First-principles data

Calculations on a neutral Sb interstitial in Al4As3Sb (Cm) (under +1.2% of biaxial strain in the (10-10) plane (on the ordered crystal's own axes), 32-atom cell, from the pure elements) with DFT (PBE) (remark: doubtful: it includes the strain energy of another functional's geometry) yield a formation enthalpy of 3.38 eV. With DFT (PBE), we obtain for a neutral vacant P site (next to 1 Al, 1 Ga and 2 In) in InGaAlP₃ (Cm) (36-atom cell, chemical potentials of the pure elements) a formation enthalpy of 2.80 eV. With TPSS, we obtain for a neutral vacant Sn site in ordered Sn₀.₂₅Ge₀.₇₅ (R3m) (28-atom simulation cell, Sn-rich chemical potentials) (remark: doubtful: it includes the strain energy of another functional's geometry) a formation enthalpy of 1.41 eV. With DFT (PBE), we obtain for a neutral Ca-on-Sr antisite in SrCaSi (Pnma) (24-atom cell, chemical potentials of the pure elements) (remark: doubtful: it includes the strain energy of another functional's geometry) a formation enthalpy of 0.03 eV.